Calculated properties

Pm-3m KMgF3(110) on F-43m GaP(110), fit 2
functional: r²SCAN+rVV10
W_sep: 0.861 J/m2
minimum interfacial distance: 2.06 angstrom
dipole potential step across the interface: -1.29 eV